Computed values

Compound & Symmetry & Theory & Shear modulus (Hill average) [GPa] & Young's modulus (Hill average) [GPa] & Elastic constant C11 [GPa] & Elastic constant C12 [GPa] & Elastic constant C13 [GPa] & Elastic constant C33 [GPa] \\
\hline
YbAu$_{3}$B$_{2}$ (ytterbium gold boride) & No. 191 & DFT (PBEsol) & 50.28 & 135.9 & 201.3 & 119.4 & 127.3 & 231.7 \\